Simulation summary

## cobalt manganite (space group I4_1/amd), temperature: 300, mass of: Mn, mass: 300.0
Boltzmann equation in r2SCAN+U, with Mn's mass set to 300 results
remark: without scattering by spins
κ_l,avg (300 K, BTE, r2SCAN+U, mass of one element modified): 18.31 W m⁻¹ K⁻¹
κ_L along the highest-κ_L direction with one element's mass modified (BTE, r²SCAN+U, 300 K): 21.49 W m⁻¹ K⁻¹
lattice thermal conductivity along the least conductive direction at room temperature (BTE, r2SCAN+U, atomic mass of one element modified): 11.95 W m⁻¹ K⁻¹
ratio of κ_ph in the most conductive direction to that in the least conductive at room temperature with one element assigned a different mass (BTE, r2SCAN with Hubbard U): 1.80
average κ_L without isotope scattering at room temperature (r2SCAN+U BTE, one element's mass changed): 18.32 W m⁻¹ K⁻¹
a-axis phonon thermal conductivity κ_ph at room temperature (Boltzmann transport, r2SCAN with Hubbard U, one element's mass artificially changed): 21.49 W m⁻¹ K⁻¹

## Hg2W3O8 (space group P63mc), temperature: 300, mass of: Hg, mass: 24.3
Boltzmann equation in r2SCAN+U, with Hg's mass set to 24.3 results
κ_l,avg (300 K, BTE, r2SCAN+U, mass of one element modified): 5.11 W m⁻¹ K⁻¹
κ_L along the highest-κ_L direction with one element's mass modified (BTE, r²SCAN+U, 300 K): 6.32 W m⁻¹ K⁻¹
lattice thermal conductivity along the least conductive direction at room temperature (BTE, r2SCAN+U, atomic mass of one element modified): 2.68 W m⁻¹ K⁻¹
ratio of κ_ph in the most conductive direction to that in the least conductive at room temperature with one element assigned a different mass (BTE, r2SCAN with Hubbard U): 2.36
average κ_L without isotope scattering at room temperature (r2SCAN+U BTE, one element's mass changed): 5.12 W m⁻¹ K⁻¹
mean fractional linewidth ⟨Γ/ω⟩ at room temperature from the phonon BTE (r2SCAN+U, one element assigned a different mass): 2.61 %

## ordered Ni2Sn0.5Ge0.5O4 (space group Immm), temperature: 300, mass of: Sn, mass: 47.9
Boltzmann equation in r2SCAN+U, with Sn's mass set to 47.9 results
remark: without scattering by spins
κ_l,avg (300 K, BTE, r2SCAN+U, mass of one element modified): 10.30 W m⁻¹ K⁻¹
κ_L along the highest-κ_L direction with one element's mass modified (BTE, r²SCAN+U, 300 K): 14.48 W m⁻¹ K⁻¹
lattice thermal conductivity along the least conductive direction at room temperature (BTE, r2SCAN+U, atomic mass of one element modified): 8.12 W m⁻¹ K⁻¹
ratio of κ_ph in the most conductive direction to that in the least conductive at room temperature with one element assigned a different mass (BTE, r2SCAN with Hubbard U): 1.78
average κ_L without isotope scattering at room temperature (r2SCAN+U BTE, one element's mass changed): 10.49 W m⁻¹ K⁻¹
a-axis phonon thermal conductivity κ_ph at room temperature (Boltzmann transport, r2SCAN with Hubbard U, one element's mass artificially changed): 14.48 W m⁻¹ K⁻¹

## cobalt(II) chromite spinel, temperature: 300, mass of: Cr, mass: 69.7
Boltzmann equation in r2SCAN+U, with Cr's mass set to 69.7 results
remark: without scattering by spins
κ_l,avg (300 K, BTE, r2SCAN+U, mass of one element modified): 53.45 W m⁻¹ K⁻¹
κ_L along the highest-κ_L direction with one element's mass modified (BTE, r²SCAN+U, 300 K): 53.45 W m⁻¹ K⁻¹
lattice thermal conductivity along the least conductive direction at room temperature (BTE, r2SCAN+U, atomic mass of one element modified): 53.45 W m⁻¹ K⁻¹
ratio of κ_ph in the most conductive direction to that in the least conductive at room temperature with one element assigned a different mass (BTE, r2SCAN with Hubbard U): 1.00
average κ_L without isotope scattering at room temperature (r2SCAN+U BTE, one element's mass changed): 54.00 W m⁻¹ K⁻¹
a-axis phonon thermal conductivity κ_ph at room temperature (Boltzmann transport, r2SCAN with Hubbard U, one element's mass artificially changed): 53.45 W m⁻¹ K⁻¹

## Hf1 O4 W1 (space group I4_1/amd), temperature: 300, mass of: Hf, mass: 12.0
Boltzmann equation in r2SCAN+U, with Hf's mass set to 12 results
remark: without scattering by spins
κ_l,avg (300 K, BTE, r2SCAN+U, mass of one element modified): 16.24 W m⁻¹ K⁻¹
κ_L along the highest-κ_L direction with one element's mass modified (BTE, r²SCAN+U, 300 K): 16.40 W m⁻¹ K⁻¹
lattice thermal conductivity along the least conductive direction at room temperature (BTE, r2SCAN+U, atomic mass of one element modified): 15.93 W m⁻¹ K⁻¹
ratio of κ_ph in the most conductive direction to that in the least conductive at room temperature with one element assigned a different mass (BTE, r2SCAN with Hubbard U): 1.03
average κ_L without isotope scattering at room temperature (r2SCAN+U BTE, one element's mass changed): 16.29 W m⁻¹ K⁻¹
a-axis phonon thermal conductivity κ_ph at room temperature (Boltzmann transport, r2SCAN with Hubbard U, one element's mass artificially changed): 16.40 W m⁻¹ K⁻¹

## O3 Pb1 V1 (space group P4mm), temperature: 300, mass of: Pb, mass: 50.9
Boltzmann equation in r2SCAN+U, with Pb's mass set to 50.9 results
remark: without scattering by spins
κ_l,avg (300 K, BTE, r2SCAN+U, mass of one element modified): 12.48 W m⁻¹ K⁻¹
κ_L along the highest-κ_L direction with one element's mass modified (BTE, r²SCAN+U, 300 K): 15.20 W m⁻¹ K⁻¹
lattice thermal conductivity along the least conductive direction at room temperature (BTE, r2SCAN+U, atomic mass of one element modified): 7.04 W m⁻¹ K⁻¹
ratio of κ_ph in the most conductive direction to that in the least conductive at room temperature with one element assigned a different mass (BTE, r2SCAN with Hubbard U): 2.16
average κ_L without isotope scattering at room temperature (r2SCAN+U BTE, one element's mass changed): 12.50 W m⁻¹ K⁻¹
a-axis phonon thermal conductivity κ_ph at room temperature (Boltzmann transport, r2SCAN with Hubbard U, one element's mass artificially changed): 15.20 W m⁻¹ K⁻¹

## Mg2 Ni2 O9 Ta2 (space group P-3c1), temperature: 300, grain: 50, mass of: Ta, mass: 41.5
Boltzmann equation in r2SCAN+U, with Ta's mass set to 41.5 results
remark: without scattering by spins
κ_l,avg (300 K, BTE, r2SCAN+U, mass of one element modified): 8.27 W m⁻¹ K⁻¹
κ_L along the highest-κ_L direction with one element's mass modified (BTE, r²SCAN+U, 300 K): 8.30 W m⁻¹ K⁻¹
lattice thermal conductivity along the least conductive direction at room temperature (BTE, r2SCAN+U, atomic mass of one element modified): 8.20 W m⁻¹ K⁻¹
ratio of κ_ph in the most conductive direction to that in the least conductive at room temperature with one element assigned a different mass (BTE, r2SCAN with Hubbard U): 1.01
average κ_L without isotope scattering at room temperature (r2SCAN+U BTE, one element's mass changed): 8.39 W m⁻¹ K⁻¹
a-axis phonon thermal conductivity κ_ph at room temperature (Boltzmann transport, r2SCAN with Hubbard U, one element's mass artificially changed): 8.30 W m⁻¹ K⁻¹

## RaCu2O3 (space group Cmmm), temperature: 300, mass of: Ra, mass: 87.6
Boltzmann equation in r2SCAN+U, with Ra's mass set to 87.6 results
remark: without scattering by spins
κ_l,avg (300 K, BTE, r2SCAN+U, mass of one element modified): 6.50 W m⁻¹ K⁻¹
κ_L along the highest-κ_L direction with one element's mass modified (BTE, r²SCAN+U, 300 K): 9.10 W m⁻¹ K⁻¹
lattice thermal conductivity along the least conductive direction at room temperature (BTE, r2SCAN+U, atomic mass of one element modified): 3.52 W m⁻¹ K⁻¹
ratio of κ_ph in the most conductive direction to that in the least conductive at room temperature with one element assigned a different mass (BTE, r2SCAN with Hubbard U): 2.58
average κ_L without isotope scattering at room temperature (r2SCAN+U BTE, one element's mass changed): 6.53 W m⁻¹ K⁻¹
a-axis phonon thermal conductivity κ_ph at room temperature (Boltzmann transport, r2SCAN with Hubbard U, one element's mass artificially changed): 9.10 W m⁻¹ K⁻¹

## Cl2 Cu3 H6 Mg1 O6 (space group R-3m), temperature: 300, grain: 50, mass of: Cl, mass: 137.3
Boltzmann equation in r2SCAN+U, with Cl's mass set to 137.3 results
remark: without scattering by spins
κ_l,avg (300 K, BTE, r2SCAN+U, mass of one element modified): 4.27 W m⁻¹ K⁻¹
κ_L along the highest-κ_L direction with one element's mass modified (BTE, r²SCAN+U, 300 K): 5.49 W m⁻¹ K⁻¹
lattice thermal conductivity along the least conductive direction at room temperature (BTE, r2SCAN+U, atomic mass of one element modified): 3.66 W m⁻¹ K⁻¹
ratio of κ_ph in the most conductive direction to that in the least conductive at room temperature with one element assigned a different mass (BTE, r2SCAN with Hubbard U): 1.50
average κ_L without isotope scattering at room temperature (r2SCAN+U BTE, one element's mass changed): 4.40 W m⁻¹ K⁻¹
a-axis phonon thermal conductivity κ_ph at room temperature (Boltzmann transport, r2SCAN with Hubbard U, one element's mass artificially changed): 3.66 W m⁻¹ K⁻¹

## Cr1 Fe1 O6 Te1 (space group P4_2nm), temperature: 300, mass of: Te, mass: 54.0
Boltzmann equation in r2SCAN+U, with Te's mass set to 54 results
remark: without scattering by spins
κ_l,avg (300 K, BTE, r2SCAN+U, mass of one element modified): 26.86 W m⁻¹ K⁻¹
κ_L along the highest-κ_L direction with one element's mass modified (BTE, r²SCAN+U, 300 K): 30.62 W m⁻¹ K⁻¹
lattice thermal conductivity along the least conductive direction at room temperature (BTE, r2SCAN+U, atomic mass of one element modified): 24.98 W m⁻¹ K⁻¹
ratio of κ_ph in the most conductive direction to that in the least conductive at room temperature with one element assigned a different mass (BTE, r2SCAN with Hubbard U): 1.23
average κ_L without isotope scattering at room temperature (r2SCAN+U BTE, one element's mass changed): 27.15 W m⁻¹ K⁻¹
a-axis phonon thermal conductivity κ_ph at room temperature (Boltzmann transport, r2SCAN with Hubbard U, one element's mass artificially changed): 24.98 W m⁻¹ K⁻¹

## MgMo2O4 (space group Fd-3m), temperature: 300, mass of: Mg, mass: 89.0
Boltzmann equation in r2SCAN+U, with Mg's mass set to 89 results
remark: without scattering by spins
κ_l,avg (300 K, BTE, r2SCAN+U, mass of one element modified): 27.24 W m⁻¹ K⁻¹
κ_L along the highest-κ_L direction with one element's mass modified (BTE, r²SCAN+U, 300 K): 27.24 W m⁻¹ K⁻¹
lattice thermal conductivity along the least conductive direction at room temperature (BTE, r2SCAN+U, atomic mass of one element modified): 27.24 W m⁻¹ K⁻¹
ratio of κ_ph in the most conductive direction to that in the least conductive at room temperature with one element assigned a different mass (BTE, r2SCAN with Hubbard U): 1.00
average κ_L without isotope scattering at room temperature (r2SCAN+U BTE, one element's mass changed): 29.67 W m⁻¹ K⁻¹
a-axis phonon thermal conductivity κ_ph at room temperature (Boltzmann transport, r2SCAN with Hubbard U, one element's mass artificially changed): 27.24 W m⁻¹ K⁻¹

## Ni1 O4 Te1 (space group I4_1md), temperature: 300, mass of: Te, mass: 209.0
Boltzmann equation in r2SCAN+U, with Te's mass set to 209 results
remark: without scattering by spins
κ_l,avg (300 K, BTE, r2SCAN+U, mass of one element modified): 16.56 W m⁻¹ K⁻¹
κ_L along the highest-κ_L direction with one element's mass modified (BTE, r²SCAN+U, 300 K): 17.96 W m⁻¹ K⁻¹
lattice thermal conductivity along the least conductive direction at room temperature (BTE, r2SCAN+U, atomic mass of one element modified): 15.86 W m⁻¹ K⁻¹
ratio of κ_ph in the most conductive direction to that in the least conductive at room temperature with one element assigned a different mass (BTE, r2SCAN with Hubbard U): 1.13
average κ_L without isotope scattering at room temperature (r2SCAN+U BTE, one element's mass changed): 17.15 W m⁻¹ K⁻¹
a-axis phonon thermal conductivity κ_ph at room temperature (Boltzmann transport, r2SCAN with Hubbard U, one element's mass artificially changed): 15.86 W m⁻¹ K⁻¹